{"formula": "TiNb4", "sg": "R-3m", "xc": "PBEsol", "remark": "without LO-TO splitting", "highest zone-center phonon [cm-1]": 211}
{"formula": "Mo6Mn4CoPd", "sg": "I4/mmm", "xc": "PBEsol", "bulk modulus [GPa]": 269}